Calculated properties

clean TiN(100) surface, etch step *Ti + *NH2 + HF(g) → *Ti-F + NH3(g) (HF turning NH2 into NH3; once the site has reacted with 2 HF), periodic surface cell, 1.16 nm² in area by rev-vdW-DF2//r2SCAN+rVV10 (remark: not checked against measurements; a barrierless path may exist; a higher saddle may lie on the way; its electronic state is in doubt; the saddle covers only a later part of the step) → activation barrier (from the start of the path) 0.35 eV, transition-state energy (relative to the separated reactants) -1.55 eV, overall barrier (largest rise from any state to a later one, desorption included) 1.35 eV
bare Cu(111), reaction CHO2* + H2O → HCOOH + OH* at a full inhibitor layer of HCOOH (bound by HCOOH → CHO2* + ½ H2; 6.7 per nm²), 1.48 nm² cell by rev-vdW-DF2//r2SCAN+rVV10 (remark: r2SCAN+rVV10 missed its lab check on layers' densities and losses; includes a rearrangement of the surface) → activation barrier (from the adsorbed state) 0.40 eV
β-Si₃N₄(0001), surface coverage 6.0 NH₂ nm⁻² and 6.0 NH nm⁻², reaction N-H* + SiCl4 → N-SiCl3* + HCl (first ligand exchange), slab model with a 1.50 nm² lateral cell by HSE06-D3(BJ)//r2SCAN+rVV10 (remark: r2SCAN+rVV10 missed its lab check on barriers; a lower path may exist) → activation barrier (from the adsorbed state) 0.23 eV, transition-state energy (relative to the separated reactants) -0.42 eV, reverse barrier (from an intermediate) 0.12 eV, overall barrier (largest rise from any state to a later one, desorption included) 0.23 eV
Si(001)-(2×1) with no spectator adsorbates around the reaction site, reaction OH* → O* + H* (decomposition of an adsorbed fragment; the group's H moves to a surface Si atom that is two bonds from its site, and its O atom bonds to a surface Si atom that is bonded to its site) at the two atoms of one dimer (Si-OH and Si-H), slab model with a 2.36 nm² lateral cell by r2SCAN+rVV10 (remark: this method missed its lab check on barriers; a spin crossing wasn't calculated; its electronic state is in doubt) → activation barrier (from the start of the path) 1.68 eV, reverse barrier 1.75 eV
Si0.5Ge0.5(100)-(2×1), with one H on each dimer atom, etch step (*Ge)2(*GeH)SiF + HF(g) + H2O(g) → (*Ge)2SiF2 + *GeH2 + H2O(g) (HF breaking the Si-Ge dimer bond, with H2O as the proton's relay), at a site where one Si atom starts bonded to F at 1.61, Ge at 2.38, Ge at 2.39, Ge at 2.45 Å, 1.22 nm² cell by ωB97M-V//r2SCAN+rVV10 (remark: r2SCAN+rVV10 missed its lab check on barriers; a higher saddle may lie on the way; a lower path may exist; one random arrangement of the alloy; the saddle covers only a later part of the step) → activation barrier (from the adsorbed state) 0.95 eV, transition-state energy (relative to the separated reactants) 0.11 eV
hydroxyl-terminated β-Ga₂O₃(010), 5.8 terminal OH and 5.8 bridging OH per nm², reaction O-GaEt2* + H2O → O-GaEt(OH)* + C2H6 (co-reactant's ligand exchange; following O-H* + GaEt3 → O-GaEt2* + C2H6; the grafted Ga is bonded to one O and one OH of the surface), slab model with a 1.37 nm² lateral cell by RPBE//r2SCAN+rVV10 (remark: r2SCAN+rVV10 missed its lab check on barriers; a higher saddle may lie on the way; a lower path may exist; the barrier may be largely the molecule's release from another site) → activation barrier (from the adsorbed state) 1.05 eV, transition-state energy (relative to the separated reactants) 0.90 eV, reverse barrier (from the adsorbed products) 2.20 eV
amorphous HfO2 with 6.7 OH per nm², reaction C4H12NOSi* + H2O → C4H13NOSi + OH* at a full inhibitor layer of bis(dimethylamino)dimethylsilane (bound by SiMe2(NMe2)2 + H* → SiC4H12N* + C2H7N; 1.7 per nm²), 1.19 nm² cell by r2SCAN+rVV10 (remark: this method missed its lab check on layers' densities and losses; one patch of a glass that a learned potential made) → activation barrier (from the adsorbed state) 0.54 eV, transition-state energy (relative to the separated reactants) -0.08 eV, reaction energy (from the separated reactants to the adsorbed products) -0.10 eV, reaction energy (from the separated reactants to the separated products) 0.99 eV, desorption energy of the gaseous product 1.09 eV
amorphous Na2Si2O5, reaction Na-O + H2O → Na-OH + H-O of one molecule with one Na-O bond, at the bond with the lowest transition state found by rev-vdW-DF2 on r2SCAN+rVV10 geometries (remark: barely checked against measurements; a learned potential made the glass; probably about 0.2 eV too low, to judge by coupled cluster on molecules; the search is unsure in glasses with a metal; not counting bonds whose product is barely a minimum) → activation barrier (from the molecule's lowest state beside the bond) 0.56 eV